At the r2SCAN+SOC level, an Y atom occupying a La lattice site (next to 3 S and 3 Se) in rhombohedral La$_8$AsSe$_4$S$_3$ (No. 166) (1/16 substitution) (remark: doubtful: it includes the strain energy of another functional's geometry) shows an energy of substitution of 0.5 eV.
At the PBEsol level, Al substituting for Mn in FrMnCl3 (P63/mmc) (1 in 6) shows an energy of substitution of -0.9 eV.
At the PBEsol level, an Ir atom occupying a Co lattice site in tetragonal AlCuCoTa (No. 99) (1/8 substitution) shows an energy of substitution of -0.6 eV.
According to SG4, a Ca atom occupying a Mg lattice site (site 1 of 2) in tetragonal Zr$_{12}$HfMg$_3$ (No. 123) (1/6 substitution) (remark: doubtful: it includes the strain energy of another functional's geometry) has an energy of substitution of 1.6 eV.
At the MACE-MPA-0 (machine-learned potential) level, a Ba atom occupying a Rb lattice site in tetragonal CuRbCs$_4$O$_2$Se (No. 123) (1/4 substitution) shows an energy of substitution of -0.9 eV.
According to PET-OMat-S (machine-learned potential), a Pb atom occupying a Ga lattice site in orthorhombic GaRu$_2$La$_5$ (No. 69) (1/4 substitution) has an energy of substitution of -0.3 eV.
According to HSE06+D3(BJ), a Cl atom occupying an I lattice site (site 2 of 5) in trigonal cadmium(II) iodide (No. 164) (1/30 substitution) (remark: doubtful: it includes the strain energy of another functional's geometry) has an energy of substitution of -0.3 eV.
At the PET-MAD-S 1.6 (machine-learned potential) level, a Cl atom occupying a B lattice site (site 2 of 2) in β-molybdenum diboride (1/16 substitution) shows an energy of substitution of 8.3 eV.